Computed values

| crystal | symmetry | case | theory | remark | result |
|---|---|---|---|---|---|
| LaBiIn$_{2}$O$_{6}$ | P$\bar{3}$m1 | - | DFT (PBEsol) | - | formation energy -2.01 eV/atom |
| Mg$_{3}$InAlO$_{6}$ | R3m | at 10 GPa | DFT (PBEsol) | - | hole mass (harmonic mean over directions) 3.764 m_e |
| Nb$_{2}$CN | R$\bar{3}$m | biaxially strained by -0.75% in the (0001) plane | DFT (PBEsol) | - | density of states within about 0.4 eV of the Fermi level 0.417 states/eV per atom; mean in-plane stress, positive in tension -4.016 GPa |
| BaPbSn$_{2}$O$_{6}$ | Pm | - | MACE-MPA-0 (machine-learned potential) | without LO-TO splitting | highest zone-center phonon frequency 682 cm-1 |
| MoSnSe4 | - | sheet, on the lattice of VSnSe4 | WC | - | density of states within about 0.2 eV of the Fermi level 0.658 states/eV per atom |
| Pb$_{2}$TiMnO$_{6}$ | P4/mmm | biaxially strained by -2% in the (001) plane | DFT (PBE) | - | lattice constant a 3.856 Å; lattice constant c 7.938 Å; density 8.627 g/cm³; mean distance to the nearest neighbour 2.085 Å; shortest distance from Mn to its first shell of neighbours 1.926 Å; longest distance from Mn to its first shell of neighbours 1.928 Å |
| Ba2N | R-3m | at 0.5 GPa | DFT (PBE) | - | change in volume -2.500 % |
| In$_{2}$AlN$_{3}$ | P3m1 | - | DFT (PBEsol) | - | formation energy -0.43 eV/atom |
| TaSbV2O10 | P4 | +0.8% biaxial strain in the (001) plane | DFT (PBEsol) | - | volume 12.9 Å³/atom |
| matlockite-type yttrium oxychloride | - | (001) biaxial strain, ε$_{∥}$ = +3%, ε$_{⊥}$ = 0 | rev-vdW-DF2 | - | mean electron effective mass 0.89 m_e |
| ordered CdS$_{0.6}$Se$_{0.4}$ | R3m | - | mBJ | - | mean electron effective mass 0.21 m_e |
| Mo3ReS4Se4 | P3m1 | - | PBE+D3(BJ) | - | volume 18.2 Å³/atom |